According to DFT-r2SCAN, the (110) surface of Sr6PbGeO2 in Fm-3m (remark: on (110), N next to Sr, H to O) has a r²SCAN co-adsorption energy of adjacent NH3 fragments of -0.98 eV.